Simulation summary

Compound & Space group & measured & Method & Result \\
\hline
Cs3AcU2S9 & P-3m1, No. 164 & - & r²SCAN shifted to the HSE06 gap + SOC & refractive index at long wavelengths 2.78; electronic permittivity 7.74; refractive index at 589 nm 2.74; birefringence at long wavelengths 0.113; birefringence at 589 nm 0.250; onset of direct absorption at 1 per μm 1.19 eV \\
Fr2LiCmI6 & Fm-3m & - & r²SCAN+rVV10 shifted to the HSE06 gap & refractive index at long wavelengths 1.92; electronic permittivity 3.70; refractive index at 589 nm 1.98; Abbe number 25; onset of direct absorption at 1 per μm 4.15 eV; theoretical onset above band gap 0.11 eV \\
ordered Sr0.25Ca0.75Te & Cmmm, No. 65 & - & r²SCAN+rVV10 shifted to the HSE06 gap & refractive index at long wavelengths 2.41; electronic permittivity 5.80; refractive index at 589 nm 2.59; birefringence at long wavelengths 0.001; birefringence at 589 nm 0.002; onset of direct absorption at 1 per μm 3.31 eV \\
Ca(H2PO2)2 (calcium hypophosphite) & C2/c, No. 15 & - & r²SCAN+rVV10 shifted to the HSE06 gap & refractive index at long wavelengths 1.60; electronic permittivity 2.56; refractive index at 589 nm 1.61; birefringence at long wavelengths 0.054; birefringence at 589 nm 0.055; Abbe number 58 \\
Sr2LaPaAs4 & P2/m, No. 10 & - & r²SCAN+rVV10 shifted to the HSE06 gap & refractive index at long wavelengths 3.49; electronic permittivity 12.2; refractive index at 589 nm 3.47; birefringence at long wavelengths 0.302; birefringence at 589 nm 0.521; onset of direct absorption at 1 per μm 0.90 eV \\
Na2PdRh2Se6 & C2/m, No. 12 & - & r²SCAN shifted to the HSE06 gap & refractive index at long wavelengths 3.59; electronic permittivity 12.9; refractive index at 589 nm 3.37; birefringence at long wavelengths 0.910; birefringence at 589 nm 1.648; onset of direct absorption at 1 per μm 1.33 eV \\
TlLa(CO3)2 & C2/c, No. 15 & - & r²SCAN shifted to the HSE06 gap & refractive index at long wavelengths 1.78; electronic permittivity 3.18; refractive index at 589 nm 1.81; birefringence at long wavelengths 0.137; birefringence at 589 nm 0.146; Abbe number 41 \\
C17H14FeO3 & P-1, No. 2 & - & r²SCAN+rVV10 shifted to the HSE06 gap & refractive index at long wavelengths 1.94; electronic permittivity 3.77; refractive index at 589 nm 2.06; birefringence at long wavelengths 0.432; birefringence at 589 nm 0.605; Abbe number 8.7 \\
Rb2CaMnCl6 & Fm-3m, No. 225 & - & r²SCAN+U+rVV10 shifted to the HSE06 gap & refractive index at long wavelengths 1.67; electronic permittivity 2.80; refractive index at 589 nm 1.70; Abbe number 46; onset of direct absorption at 1 per μm 6.42 eV; theoretical onset above band gap 0.71 eV \\
CaGa2Se2S2 & Cccm & - & r²SCAN shifted to the HSE06 gap & refractive index at long wavelengths 2.37; electronic permittivity 5.60; refractive index at 589 nm 2.48; birefringence at long wavelengths 0.232; birefringence at 589 nm 0.274; Abbe number 16 \\
C10H9Cl2N3Zn & P-1, No. 2 & - & r²SCAN+rVV10 shifted to the HSE06 gap & refractive index at long wavelengths 1.84; electronic permittivity 3.39; refractive index at 589 nm 1.91; birefringence at long wavelengths 0.442; birefringence at 589 nm 0.535; Abbe number 15 \\
Eu2BiVO6 & Cmc21, No. 36 & - & r²SCAN shifted to the HSE06 gap & refractive index at long wavelengths 2.91; electronic permittivity 8.46; refractive index at 589 nm 1.80; birefringence at long wavelengths 0.520; birefringence at 589 nm 0.109; onset of direct absorption at 1 per μm 1.07 eV \\
CsZnTiOF5 & Imma, No. 74 & - & r²SCAN shifted to the HSE06 gap & refractive index at long wavelengths 1.66; electronic permittivity 2.76; refractive index at 589 nm 1.69; birefringence at long wavelengths 0.247; birefringence at 589 nm 0.288; Abbe number 30 \\
Rb2TlAlF6 & Fm-3m, No. 225 & - & r²SCAN shifted to the HSE06 gap & refractive index at long wavelengths 1.55; electronic permittivity 2.39; refractive index at 589 nm 1.56; Abbe number 48; onset of direct absorption at 1 per μm 6.64 eV; theoretical onset above band gap 0.16 eV \\
RaB2C2 & I4/mcm, No. 140 & - & r²SCAN shifted to the HSE06 gap & refractive index at long wavelengths 3.38; electronic permittivity 11.5; refractive index at 589 nm 1.90; birefringence at long wavelengths 1.021; birefringence at 589 nm 0.824; onset of direct absorption at 1 per μm 1.11 eV \\
MnPtSnO6 & P42nm & - & r²SCAN+U shifted to the HSE06 gap & refractive index at long wavelengths 2.53; electronic permittivity 6.41; refractive index at 589 nm 2.79; birefringence at long wavelengths 0.175; birefringence at 589 nm 0.150; onset of direct absorption at 1 per μm 2.13 eV \\
YInS3 & R-3, No. 148 & - & r²SCAN shifted to the HSE06 gap & refractive index at long wavelengths 2.51; electronic permittivity 6.30; refractive index at 589 nm 2.69; birefringence at long wavelengths 0.019; birefringence at 589 nm 0.004; Abbe number 9.9 \\
TlSrPS4 & Pnma & - & r²SCAN+rVV10 shifted to the HSE06 gap & refractive index at long wavelengths 2.30; electronic permittivity 5.29; refractive index at 589 nm 2.41; birefringence at long wavelengths 0.081; birefringence at 589 nm 0.102; Abbe number 16 \\
Rb4YAc3O8 & R-3m, No. 166 & - & r²SCAN shifted to the HSE06 gap & refractive index at long wavelengths 1.84; electronic permittivity 3.39; refractive index at 589 nm 1.88; birefringence at long wavelengths 0.065; birefringence at 589 nm 0.072; Abbe number 35 \\
Zn2Fe2OTe3 & P-4m2, No. 115 & - & r²SCAN shifted to the HSE06 gap & refractive index at long wavelengths 2.90; electronic permittivity 8.43; refractive index at 589 nm 3.45; birefringence at long wavelengths 0.054; birefringence at 589 nm 0.355; onset of direct absorption at 1 per μm 1.61 eV \\
C12H12Na2O14Rb2 & P-1, No. 2 & - & r²SCAN+rVV10 shifted to the HSE06 gap & refractive index at long wavelengths 1.56; electronic permittivity 2.43; refractive index at 589 nm 1.57; birefringence at long wavelengths 0.074; birefringence at 589 nm 0.078; Abbe number 64 \\
Tl2USb2S6 & P-1, No. 2 & - & r²SCAN+rVV10 shifted to the HSE06 gap & refractive index at long wavelengths 2.62; electronic permittivity 6.87; refractive index at 589 nm 2.81; birefringence at long wavelengths 0.219; birefringence at 589 nm 0.297; onset of direct absorption at 1 per μm 2.41 eV \\
CoTaTe2 & P3m1 & - & r²SCAN+rVV10 shifted to the HSE06 gap & refractive index at long wavelengths 3.97; electronic permittivity 15.8; refractive index at 589 nm 3.87; birefringence at long wavelengths 0.619; birefringence at 589 nm 0.858; onset of direct absorption at 1 per μm 1.13 eV \\
NaPbScCl6 & P-31c, No. 163 & - & r²SCAN shifted to the HSE06 gap + SOC & refractive index at long wavelengths 1.86; electronic permittivity 3.46; refractive index at 589 nm 1.91; birefringence at long wavelengths 0.074; birefringence at 589 nm 0.085; Abbe number 24 \\
Ca3Sm2PuN6 & C2/m, No. 12 & - & r²SCAN shifted to the HSE06 gap & refractive index at long wavelengths 2.76; electronic permittivity 7.60; refractive index at 589 nm 2.93; birefringence at long wavelengths 0.255; birefringence at 589 nm 0.340; onset of direct absorption at 1 per μm 1.63 eV \\
Sc2GeS4 & Pnma, No. 62 & - & r²SCAN shifted to the HSE06 gap & refractive index at long wavelengths 2.81; electronic permittivity 7.88; refractive index at 589 nm 3.13; birefringence at long wavelengths 0.095; birefringence at 589 nm 0.143; onset of direct absorption at 1 per μm 2.30 eV \\
GeTe (germanium telluride) & Pmmn, No. 59 & GeTe (R3m): electronic permittivity = 37 (crystalline, degenerate p-type); GeTe (distorted rock-salt, R3m): refractive index = 6 (electronic part, low-frequency (long-wavelength) limit) & r²SCAN+rVV10 shifted to the HSE06 gap & refractive index at long wavelengths 7.16; electronic permittivity 51.2; refractive index at 589 nm 4.43; birefringence at long wavelengths 2.020; birefringence at 589 nm 3.127; onset of direct absorption at 1 per μm 0.58 eV \\
EuLu2O4 & Pnma, No. 62 & - & r²SCAN shifted to the HSE06 gap & refractive index at long wavelengths 2.14; electronic permittivity 4.56; refractive index at 589 nm 2.64; birefringence at long wavelengths 0.239; birefringence at 589 nm 1.293; onset of direct absorption at 1 per μm 2.06 eV \\
RbMnRu2O8 & P-1, No. 2 & - & r²SCAN shifted to the HSE06 gap & refractive index at long wavelengths 2.54; electronic permittivity 6.47; refractive index at 589 nm 3.86; birefringence at long wavelengths 0.499; birefringence at 589 nm 2.252; onset of direct absorption at 1 per μm 1.90 eV \\
CaAlB3O7 & Cmme & refractive index = 1.717 (johachidolite, at 589 nm, single value) & r²SCAN shifted to the HSE06 gap & refractive index at long wavelengths 1.69; electronic permittivity 2.87; refractive index at 589 nm 1.70; birefringence at long wavelengths 0.002; birefringence at 589 nm 0.001; Abbe number 95 \\
BaB2S3O13 & Pnma, No. 62 & - & r²SCAN shifted to the HSE06 gap & refractive index at long wavelengths 1.60; electronic permittivity 2.55; refractive index at 589 nm 1.61; birefringence at long wavelengths 0.006; birefringence at 589 nm 0.006; Abbe number 88 \\
KNaSmNbO5 & P4/nmm, No. 129 & - & r²SCAN shifted to the HSE06 gap & refractive index at long wavelengths 1.87; electronic permittivity 3.49; refractive index at 589 nm 1.90; birefringence at long wavelengths 0.013; birefringence at 589 nm 0.016; Abbe number 38 \\